Simulation summary

Task: estimate the DFT (r2SCAN) result for the (10-14) surface of HfTaC2 in R-3m.
Answer: ΔE_H* (r2SCAN) 0.10 eV